Simulation summary

crystal, symmetry, system, theory, remark, result
the reaction cyclo[C(CH3)(SiCl)CHCHCHCH]* → (MeCp)* + SiCl* on Si-terminated HfSi(210) (axes b < c < a), -, -, optB88-vdW//rev-vdW-DF2, not checked against measurements, reaction energy (each species adsorbed separately) -0.42 eV
H elimination from cyclo[CH2CHCHCHCHCH]* to give C6H6* and H* on the (100) facet of Ir, -, -, rev-vdW-DF2, this method missed its lab check, activation barrier from the adsorbed reactant 0.59 eV
alpha-quartz SiO2, P3221, "P on Si's site next to interstitial H, net spin 0 μB at charge 0 and 1 μB at charge -1", HISS + one-dimensional multiphonon theory with HSE06 coupling, "one charge is never the lowest (negative U); one vibration describes it poorly; such values missed their lab check badly, and real capture can be far faster", direct multiphonon capture cross-section at 300 K (electron capture at charge 0) 1.3e-23 cm²
MgZn3Se4, P-43m, "interstitial Co, an ordered alloy, with the pure elements as reservoirs", r2SCAN with HSE06 band edges, a lower state may be missing; not checked against measurements, formation energy with Fermi level in mid gap 1.67 eV; most stable charge with Fermi level in mid gap 1 e
Sb2Te3, -, "primary knock-on tellurium atom, tetradymite structure, recoil atom with 3 Sb bonds, 140-atom supercell at 0 K, r2SCAN+rVV10 equilibrium lattice, kicked along [-0.48 1 -0.52 -0.01], 46° off the nearest bond, line of flight 0.2 Å from the Te atom 4.3 Å ahead", r2SCAN molecular dynamics, -, farthest excursion of the struck atom (after a recoil of 6.91 eV) 2.55 Å; farthest excursion of the struck atom (after a recoil of 8.29 eV) 3.27 Å; farthest excursion of the struck atom (after a recoil of 9.95 eV) 3.73 Å; farthest excursion of the struck atom (after a recoil of 11.9 eV) 4.05 Å; farthest excursion of the struck atom (after a recoil of 13.1 eV) 4.22 Å; farthest excursion of the struck atom (after a recoil of 14.3 eV) 4.38 Å
amorphous oxide of In and Zn in the atomic ratio 5:1, -, "O atom (neighbours In at 2.09 Å (which has 6 O), In at 2.11 Å (6 O), In at 2.19 Å (5 O); 3.45 Å from the defect) at an O vacancy (charge 0; the missing O was bonded to 4 In; nearest metals In at 2.1 Å, In at 2.2 Å, In at 2.6 Å, In at 2.7 Å and Zn at 3.3 Å), broadening of 1 eV, energy axis shifted so the ZnO peak matches experiment", r2SCAN with a full core hole, not checked against measurements; a learned potential made the glass; the structure isn't a minimum in HSE06, peak cross-section of the O K-edge absorption (1st of 2 peaks) 0.82 Mb; peak cross-section of the O K-edge absorption (2nd of 2 peaks) 0.73 Mb
fluorinated anatase TiO2(101) bearing F at 5.2 terminal and 5.2 bridging sites per nm², -, "O atom (bonded to H and C, and to Ti of the surface; donating an H bond to F) of intact adsorbed iPrOH, coverage = 0.86/nm2", r2SCAN ΔSCF on r2SCAN+rVV10 geometries, "its lab check passed, but had no case like this", "core-level O 1s binding energy (from the vacuum level of the adsorbate-free surface, calibrated to one measured line) 539.43 eV; core-level O 1s binding-energy shift (relative to the substrate's own line) 2.09 eV; initial-state part of the O 1s shift (relative to the substrate's own line) 0.38 eV; final-state (screening) part of the O 1s shift (relative to the substrate's own line) 1.71 eV"
F on O's site in amorphous Ga-Zn oxide (Ga:Zn = 1:1), -, "mean over sites, Fermi level at the conduction band minimum, against ½F2 and ½O2", DD-PBE0, "a learned potential made the glass; not checked against measurements; some of its traps are shallow in r2SCAN, and may ionise in a larger cell", formation energy (charge -1) -0.11 eV
Al(CH3)2Cl adsorbed on Rh(100), -, -, detailed balance with unit sticking on r2SCAN+rVV10//rev-vdW-DF2, "the same calculation in rev-vdW-DF2 missed its lab check on binding energies; some starts fell apart, so it may be short-lived", log10 of the desorption rate constant in s⁻¹ (200 °C) -10.3; log10 of the desorption rate constant in s⁻¹ (300 °C) -5.4; log10 of the desorption rate constant in s⁻¹ (400 °C) -2.0
aqueous cleavage of the Sn-O bond of Sn(CH3)(OH)2-OSn(OH)2CH3 (a cluster model of a tin-oxo resist) by HO2⁻ (keeping its O-O bond), -, "3 additional explicit water molecules, 1 M etchant, pathway in which the metal first binds the incoming group", ωB97M-V/SMD//B3LYP-D4, "this method missed its lab check; includes the metal's uptake of water; the metal may hold too few waters; forms with a further bridge, which can be much lower, were left out", "Gibbs energy of the reactant complex relative to the separated reactants (25 °C) -57.9 kJ/mol; Gibbs energy of the first transition state relative to the separated reactants (Sn-O forms and 2 H transfers, 25 °C) -23.0 kJ/mol; Gibbs energy of the intermediate relative to the separated reactants (with the bond whole and a new group other than water on the metal, 25 °C) -48.9 kJ/mol; Gibbs energy of the second transition state relative to the separated reactants (Sn-O breaks, 25 °C) -26.9 kJ/mol; Gibbs energy of the product complex relative to the separated reactants (25 °C) -29.0 kJ/mol"
"Zn2SnO4 (P4122) with substitutional In_Zn on 3.12% of Zn sites, 7.7×10²⁰ /cm³", -, "r2SCAN cell dimensions of the dopant-free crystal, periodic neutral dopants on 6-coordinate sites with O ligands, local point group 2, spin-orbit effects excluded", LAK on r2SCAN geometries, "not checked against measurements; another form is close in energy, and other methods may prefer it", number of free electrons per dopant 1
tetragonal TiAl intermetallic, P4/mmm, "L1₀ lattice, pulled along [100], remaining stresses relaxed", DFT-r2SCAN, "run without spin, though a magnetic state lies lower at the highest stress", true tensile stress (at 1% tensile strain) 1.36 GPa; true tensile stress (at 2.5% tensile strain) 3.45 GPa; true tensile stress (at 5% tensile strain) 6.91 GPa; true tensile stress (at 7.5% tensile strain) 10.2 GPa; true tensile stress (at 10% tensile strain) 13.0 GPa; true tensile stress (at 12.5% tensile strain) 15.4 GPa
Ni2Si, Pnma, "Rh migration by the vacancy mechanism, on Ni's site, paired with a vacancy of Ni, axes b < a < c", PBEsol on r2SCAN geometries, not checked against measurements; activation energies built on it missed their lab check, migration barrier (along [010]) 1.24 eV; upper bound on the migration barrier (within the (100) plane) 1.73 eV; upper bound on the migration barrier (in all three dimensions) 2.15 eV; top of the highest hop in which the guest moves (above the lowest guest-vacancy pair) 1.18 eV
the reaction CH3CH2OH* → CH2CH2OH* + H* on Ru(0001) precovered with 2.9 PF3 per nm², -, 1.02 nm² cell, r2SCAN+rVV10//rev-vdW-DF2, the same calculation in rev-vdW-DF2 missed its lab check on clean surfaces' barriers; any barrier to entering the layer is left out, energy of the transition state relative to the gas-phase reactant -0.62 eV
V_O near the SiO2/Si(111) interface, -, "z = 2.4 Å into a-SiO2 (z = 0 at interface 1), bonding neighbors: 2 Si", DFT-HSE06, one site in one model; its rebonding leaves an atom further out short of a bond, "net spin moment (charge state +2) 0.00 μB; shortest distance across the vacancy, Si-Si (charge state +2) 5.42 Å"
amorphous oxide of In and Ga in the atomic ratio 2:1, -, "O atom (neighbours Ga at 1.84 Å (which has 4 O), In at 2.14 Å (5 O), In at 2.15 Å (6 O)), undefected host, quenched structure no. 6, broadening width 1 eV, energies corrected to reproduce the experimental peak in ZnO", LAK with a full core hole on r2SCAN geometries, such values missed their lab check; a learned potential made the glass, onset of the O K-edge absorption (where the cross-section reaches 0.25 Mb) 531.72 eV; centroid of the O K-edge absorption (over 528 to 548 eV) 538.46 eV; peak energy of the O K-edge absorption (1st of 4 peaks) 533.4 eV; peak energy of the O K-edge absorption (2nd of 4 peaks) 536.9 eV; peak energy of the O K-edge absorption (3rd of 4 peaks) 540.9 eV; peak energy of the O K-edge absorption (4th of 4 peaks) 544.4 eV
2H-WSe2, P63/mmc, "point defect Va(Se), total spin moment of 0 μB in the 0 charge state and 1 μB in the -1 charge state", DFT-r2SCAN, "from an extrapolated curve; such barriers missed their lab check, and real ones can be far lower", classical capture barrier from the configuration-coordinate curves (electron capture at charge 0) 0.00 eV
P on 1L 1T-HfS2 (one adsorbed atom), -, -, rev-vdW-DF2, not checked against measurements, adsorption energy from the free atom (negative if bound) -1.403 eV
breakdown of adsorbed Al(N(CH3)2)2Cl into surface-bound Al(N(CH3)2)Cl and N(CH3)2 fragments on the aluminum-terminated (100) face of NiAl, -, -, rev-vdW-DF2, this method missed its lab check, activation barrier from the adsorbed reactant 0.84 eV; energy of the transition state relative to the gas-phase reactant -2.73 eV
amorphous Ga-Zn oxide (Ga:Zn = 1:5), -, "O atom (bonded to 4 Zn at 1.96 to 2.03 Å) (the 2nd highest in coupling of 3 such), defect-free, quenched sample 7", r2SCAN with semicore states, such values missed their lab check; a learned potential made the glass, quadrupole coupling C_Q of ¹⁷O -2.30 MHz
N vacancy with added H and F near the interface of Si3N4 on the polar faces of GaN, -, "d = 1.4 Å into GaN, interface 1: Ga-polar GaN(0001)/Si3N4", DFT-HSE06, one site in one model; a metastable level; this method missed its lab check, transition level above valence band of GaN (+3/+2) 2.34 eV; transition level above valence band of GaN (+2/+1) 1.76 eV
monoclinic HfO2, P21/c, "Ba on Hf's site next to C on O's site, in its lowest form at each charge", DFT-r2SCAN, not checked against measurements, "relaxation volume (charge +2, Fermi level at the valence band top) 17.4 Å³; relaxation volume (charge +2, Fermi level at the conduction band bottom) 19.1 Å³; slope of the formation energy with tensile biaxial strain in the (001) plane (charge +2, Fermi level at the valence band top) -238 meV/%; slope of the formation energy with tensile strain under uniaxial stress along [100] (charge +2, Fermi level at the valence band top) -26 meV/%"
gas-phase dissociation TeCl(NHtBu) → TeCl + NHtBu, -, -, ωB97M-V//ωB97X-D3(BJ), not checked against measurements, bond dissociation energy at 0 K 2.22 eV
"bare θ-TaN(0001), ending in Ta", -, "ordered monolayer of the carboxylic acid C7H6O2 (R-COOH → RCOO* + ½ H2, R = phenyl), 1-molecule cell, 3.36 molecules/nm²", r2SCAN+rVV10 on rev-vdW-DF2 geometries, "not checked against measurements; the uncoated surface has a lower, rebuilt form; a carboxylate has bent over, and binds through its carbon too", "reaction energy per molecule (from the uncoated surface and the gas, negative if favourable) -3.92 eV"